Simulation summary

DFT-PBE predicts that AuIn₃ (space group P4₂/mnm, No. 136) has a density of states within about 0.4 eV of the Fermi level of 0.413 states/eV per atom.

LAK predicts that Nb5As6 (space group P63/mcm) has a density of states within about 0.4 eV of the Fermi level of 0.529 states/eV per atom.